Simulation summary

compound  symmetry  system  method  remark  result
Ca$_{2}$Zn$_{3}$  P4/mbm, #127  Na substitutional on Ca (NaCa), 1 of 12 replaced  PBEsol  -  electronic density of states near the Fermi level (within about 0.4 eV) 0.559 states/eV per atom
nickel digermanide  Fm-3m, #225  neutral missing Ge atom (VGe), 24-atom supercell  EV93  -  electronic density of states near the Fermi level (within about 0.4 eV) 0.381 states/eV per atom
YRh2PtB  P2/m  La substituting for Y, 1 in 6  PBEsol  -  electronic density of states near the Fermi level (within about 0.4 eV) 0.151 states/eV per atom
Ti2Co3NiSiGe3  P1  -  HSE06  -  electronic density of states near the Fermi level (within about 0.4 eV) 0.429 states/eV per atom; mixing enthalpy with respect to C222 Ti$_{2}$Co$_{3}$NiSi$_{4}$ and C222 Ti$_{2}$Co$_{3}$NiGe$_{4}$ 1.064 meV/atom
TaMn$_{2}$Ga  Fm-3m, #225  Nb substitutional on Ta (NbTa), 1 of 8 replaced  r²SCAN  -  electronic density of states near the Fermi level (within about 0.4 eV) 0.578 states/eV per atom; spin polarization near E$_{F}$ -2.14 %; net μ$_{spin}$ per cell 40.79 Bohr magnetons; largest atomic spin magnetic moment 3.236 Bohr magnetons
Sc$_{3}$Cu$_{2}$Ga$_{3}$  Cmcm, #63  Lu substitutional on Sc (LuSc) (next to 4 Cu, 7 Ga and 4 Sc), 1 of 18 replaced  vdW-DF-cx  -  electronic density of states near the Fermi level (within about 0.4 eV) 0.656 states/eV per atom
ScV$_{2}$Ga$_{4}$  I4/mmm, #139  -  PBEsol  -  electronic density of states near the Fermi level (within about 0.4 eV) 0.558 states/eV per atom
Ti$_{2}$CSb  R-3m, #166  -  MS1  -  electronic density of states near the Fermi level (within about 0.4 eV) 0.790 states/eV per atom
stage-2 LiC$_{12}$  -  -  rev-vdW-DF2  -  electronic density of states near the Fermi level (within about 0.4 eV) 0.127 states/eV per atom
MnCoGa$_{2}$  P4/mmm, #123  -  BEEF-vdW  -  electronic density of states near the Fermi level (within about 0.4 eV) 0.560 states/eV per atom; spin polarization near E$_{F}$ -20.83 %; largest atomic spin magnetic moment 2.739 Bohr magnetons
Au$_{4}$In$_{7}$Bi  P-43m, #215  Cd substitutional on In (CdIn) (site 1 of 3), 1 of 14 replaced  r²SCAN  -  electronic density of states near the Fermi level (within about 0.4 eV) 0.325 states/eV per atom
W2Ir3Co3  Amm2  Ni substituting for Ir (site 1 of 2), 1 in 12  BEEF-vdW  -  electronic density of states near the Fermi level (within about 0.4 eV) 0.728 states/eV per atom; spin polarization near E$_{F}$ -3.36 %; net μ$_{spin}$ per cell 7.221 Bohr magnetons; largest atomic spin magnetic moment 0.935 Bohr magnetons
Mg6LaSc  P4/mmm  neutral Sc-on-Mg antisite (next to 2 La, 10 Mg and 2 Sc), 32-atom cell  HISS  -  electronic density of states near the Fermi level (within about 0.4 eV) 0.465 states/eV per atom
ordered Sr$_{0.5}$Ca$_{0.5}$Si$_{2}$  P-3m1, #164  Na substitutional on Ca (NaCa), 1 of 4 replaced  PBEsol  -  electronic density of states near the Fermi level (within about 0.4 eV) 0.223 states/eV per atom
PdNiIn$_{2}$  Fm-3m, #225  -  PBEsol  -  electronic density of states near the Fermi level (within about 0.4 eV) 0.440 states/eV per atom
Zr2NbSe6  -  sheet  GFN1-xTB (tight binding)  -  electronic density of states near the Fermi level (within about 0.4 eV) 0.946 states/eV per atom
HfZr$_{3}$MoC$_{5}$  R3m, #160  -  PBEsol  -  electronic density of states near the Fermi level (within about 0.4 eV) 0.248 states/eV per atom
Ir$_{3}$PtCu$_{4}$  C2/m, #12  Ag substitutional on Ir (AgIr) (next to 8 Cu, 2 Ir and 2 Pt), Ag doping level: 16.7%  HISS  -  electronic density of states near the Fermi level (within about 0.4 eV) 0.454 states/eV per atom
Zr$_{6}$BI$_{12}$  R-3, #148  neutral missing Zr atom (VZr), 38-atom supercell  HISS  -  electronic density of states near the Fermi level (within about 0.4 eV) 0.053 states/eV per atom
Mo$_{6}$CoPt  P4/mmm, #123  neutral Mo antisite on the Co site (MoCo), 32-atom supercell  HISS  -  electronic density of states near the Fermi level (within about 0.4 eV) 0.579 states/eV per atom; spin polarization near E$_{F}$ -3.34 %; net μ$_{spin}$ per cell 6.191 Bohr magnetons; largest atomic spin magnetic moment 1.964 Bohr magnetons
HfCo$_{2}$Al$_{5}$  I4/mmm, #139  Au substitutional on Co (AuCo), 1 of 8 replaced  HSE03  -  electronic density of states near the Fermi level (within about 0.4 eV) 0.285 states/eV per atom
Ca$_{2}$Ru$_{2}$O$_{7}$  Imma, #74  Ir substitutional on Ru (IrRu) (site 1 of 2), 1 of 8 replaced  BEEF-vdW  doubtful  electronic density of states near the Fermi level (within about 0.4 eV) 0.458 states/eV per atom; spin polarization near E$_{F}$ 2.11 %; net μ$_{spin}$ per cell 4.135 Bohr magnetons; largest atomic spin magnetic moment 1.627 Bohr magnetons
Zr$_{4}$Co$_{7}$Ge$_{6}$  Im-3m, #229  In substitutional on Zr (InZr), 1 of 8 replaced  PBEsol  -  electronic density of states near the Fermi level (within about 0.4 eV) 0.555 states/eV per atom
ScNi$_{4}$Zn  F-43m, #216  -  AM05  -  electronic density of states near the Fermi level (within about 0.4 eV) 0.778 states/eV per atom